Simulation summary

Crystal  Space group  Functional  Result
ScO  Pmmn  r2SCAN, with independent particles  film extinction coefficient at 193 nm 0.78; optical constant n of the film at a wavelength of 193 nm 2.10; layer thickness d (OD = 3, λ = 193 nm) 134 nm
vaterite-type ErBO3  C2/c  r2SCAN with the gap of HSE06, with independent particles  film extinction coefficient at 193 nm 0.00; optical constant n of the film at a wavelength of 193 nm 2.00
CuCrO4  Cmcm  r2SCAN+U with the gap of HSE06, with independent particles  film extinction coefficient at 193 nm 1.37; optical constant n of the film at a wavelength of 193 nm 2.18
Sc3RhZn2  P-3m1  r2SCAN, with independent particles  film extinction coefficient at 193 nm 2.16; optical constant n of the film at a wavelength of 193 nm 1.29
bcc Zr  -  r2SCAN, with independent particles  film extinction coefficient at 193 nm 1.98; optical constant n of the film at a wavelength of 193 nm 0.76
GdPt2In7  I4/mmm  r2SCAN, with independent particles  film extinction coefficient at 193 nm 1.94; optical constant n of the film at a wavelength of 193 nm 1.05; layer thickness d (OD = 3, λ = 193 nm) 58 nm
Na4CuO3  Cc  r2SCAN+U with the gap of HSE06, with independent particles  film extinction coefficient at 193 nm 0.60; optical constant n of the film at a wavelength of 193 nm 1.81
ZrMn6Ge6  P6/mmm  r2SCAN, with independent particles  film extinction coefficient at 193 nm 2.62; optical constant n of the film at a wavelength of 193 nm 1.82; layer thickness d (OD = 3, λ = 193 nm) 40 nm
AlV3O6  C2  r2SCAN+U with the gap of HSE06, with independent particles  film extinction coefficient at 193 nm 0.40; optical constant n of the film at a wavelength of 193 nm 2.22
FeCo3Al2  P4/mmm  r2SCAN, with independent particles  film extinction coefficient at 193 nm 1.98; optical constant n of the film at a wavelength of 193 nm 2.10; layer thickness d (OD = 3, λ = 193 nm) 53 nm
Fe3Co4Ge  P4/mmm  r2SCAN, with independent particles  film extinction coefficient at 193 nm 1.82; optical constant n of the film at a wavelength of 193 nm 1.81; layer thickness d (OD = 3, λ = 193 nm) 59 nm
DyCo12B6  R-3m  r2SCAN, with independent particles  film extinction coefficient at 193 nm 2.13; optical constant n of the film at a wavelength of 193 nm 1.83
Cu3InO6  Cmmm  r2SCAN+U with the gap of HSE06, with independent particles  film extinction coefficient at 193 nm 0.79; optical constant n of the film at a wavelength of 193 nm 1.21
HfVO4  C2/m  r2SCAN+U with the gap of HSE06, with independent particles  film extinction coefficient at 193 nm 0.77; optical constant n of the film at a wavelength of 193 nm 2.42
CaCu3Pt4O12  Im-3  r2SCAN with the gap of HSE06, with independent particles  film extinction coefficient at 193 nm 1.48; optical constant n of the film at a wavelength of 193 nm 2.01
Hf2RuAl3  P63/mmc  r2SCAN, with independent particles  film extinction coefficient at 193 nm 2.17; optical constant n of the film at a wavelength of 193 nm 2.20; layer thickness d (OD = 3, λ = 193 nm) 48 nm
CaCuGe2O6  C2/c  r2SCAN+U with the gap of HSE06, with independent particles  film extinction coefficient at 193 nm 0.34; optical constant n of the film at a wavelength of 193 nm 2.08
KVO2(SO4)  P212121  r2SCAN+U with the gap of HSE06, with independent particles  film extinction coefficient at 193 nm 0.48; optical constant n of the film at a wavelength of 193 nm 1.83
NaTl-type LiCd  Fd-3m  r2SCAN, with independent particles  film extinction coefficient at 193 nm 1.41; optical constant n of the film at a wavelength of 193 nm 0.40; layer thickness d (OD = 3, λ = 193 nm) 85 nm
PTeSe3  P21/m  r2SCAN+rVV10, with independent particles  film extinction coefficient at 193 nm 1.59; optical constant n of the film at a wavelength of 193 nm 1.59
Mg2SiSe4  Pnma  r2SCAN with the gap of HSE06, with independent particles  film extinction coefficient at 193 nm 1.64; optical constant n of the film at a wavelength of 193 nm 2.58
NaAuP  Cmce  r2SCAN+rVV10 with the gap of HSE06, with independent particles  film extinction coefficient at 193 nm 1.75; optical constant n of the film at a wavelength of 193 nm 1.32
BaAuIn2Sn  I4mm  r2SCAN+rVV10, with independent particles  film extinction coefficient at 193 nm 1.71; optical constant n of the film at a wavelength of 193 nm 0.78
Hf2Zr2C3O  R-3m  r2SCAN, with independent particles  film extinction coefficient at 193 nm 1.56; optical constant n of the film at a wavelength of 193 nm 2.08; layer thickness d (OD = 3, λ = 193 nm) 68 nm